First-principles data

crystal & system & theory & remark & optical effective mass of the electrons [m_e] & unscreened plasma energy [eV] \\
\hline
InGaZnO4 (R3m) with Si on 25% of the Ga sites (3.1×10²¹ cm⁻³) & crystal with Ga and Zn in separate layers, periodic array of neutral dopants, at the undoped r2SCAN lattice, no spin-orbit coupling & r2SCAN & the same calculation in HSE06 missed its lab check & 0.696 & 2.46 \\
zinc-blende SiC (3C, F-43m) containing 7.6×10²⁰ Sb atoms/cm³ in place of 1.56% of the C atoms & periodically doped with neutral impurities, r2SCAN cell parameters from before doping, excluding SOC & HSE06 on r2SCAN geometries & this method missed its lab check & 0.329 & 1.78 \\